## Pt₅Cu₆Ag (Cmmm, no. 65)
r²SCAN results
mean interband ε″ (800–2500 nm): 34

## CaOsBr₆ (C2/m, no. 12)
r2SCAN+rVV10 results
splitting between the top valence band and the next same-spin band: 0.41 eV

## Cs₂KLaF₆ (P2₁/c, no. 14)
r²SCAN results
average electron effective mass: 0.51 mₑ

## K₂Hg₃Br₈ (C2/m, no. 12)
HSE results
calculated energy band gap: 3.37 eV